Computed values

NiMn (P4/mmm, #123), mercury at the nickel position (Hg_{Ni}), substitution level 1/18; PBEsol (remark: doubtful); substitution energy 5.3 eV
rock salt sodium fluoride, barium at the sodium position (Ba_{Na}), substitution level 1/16; PBE (remark: doubtful); substitution energy 1.2 eV